DFT results

The reaction O-InMe2* + H2O2 → O-InMe(OMe)* + H2O (oxidant's insertion; following O-H* + InMe3 → O-InMe2* + CH4; the grafted In is bonded to one O and one OH of the surface) on α-cristobalite SiO2(101) with a single-silanol density of 4.9 nm⁻² (1.63 nm² cell) was studied in r²SCAN+rVV10, where its computed thin-slab band gap with surface states for the starting surface equals 5.19 eV.